| Compound | Theory | Remark | Reaction threshold energy from thermochemistry at 0 K [eV] |
|---|---|---|---|
| dissociative electron attachment to gas-phase CoI3 yielding I⁻ and CoI2 | CCSD(T)//ωB97X-D3(BJ) | not checked against measurements; some of this molecule's thresholds have a large triples correction | -2.02 |